First-principles data

CaHfPt2 (P4/mmm), (001) surface, ending in half a plane of Ca over Pt by r2SCAN -> outward displacement of the outermost Ca atoms relative to the slab centre -0.29 Å
monoclinic cesium gallium antimonide (Cs6GaSb3) (P2_1/m, No. 11), (10-1) face, Cs-terminated, with Cs and Ga beneath by r2SCAN+rVV10 -> filled surface-state level above Ev 0.15 eV, mean of the two principal surface stresses (tension positive) -0.1 N/m
α-Si3N4 (P31c), interstitial C by HSE06 -> trap level Et − Ev (+2/+4) 0.09 eV, trap depth Ec − Et (+2/+4) 6.05 eV, trap level Et − Ev (+1/+2) 1.56 eV, trap depth Ec − Et (+1/+2) 4.58 eV, trap level Et − Ev (0/+1) 1.90 eV, trap depth Ec − Et (0/+1) 4.23 eV
rhombohedral Ge2SeS (R3m, No. 160), neutral vacancy on the S sublattice (V_S), S-rich conditions by r2SCAN+rVV10 -> formation enthalpy 2.53 eV
orthorhombic BaTeS3 (Pnma), dysprosium dopant on a tellurium site, in the growth regime where the defect forms most readily by r2SCAN+rVV10 with HSE06 band edges (remark: further charges may be stable) -> E_f(q = +3, EF = E_VBM) 0.46 eV, E_f(q = +1, EF = E_VBM) 0.93 eV, E_f(q = -1, EF = E_VBM) 2.88 eV
zinc-blende AlAs, migration of the Sb interstitial, q=+1 by r2SCAN -> 3D migration barrier 0.94 eV
YFeSi2 (P21/m), (001) surface, ending in Si over Y by r2SCAN -> surface energy 1.59 J/m^2
MoxZr1−xSe2 (x = 0.65) (R3m, No. 160), randomly mixed alloy by HSE06 -> calculated bandgap 0.42 eV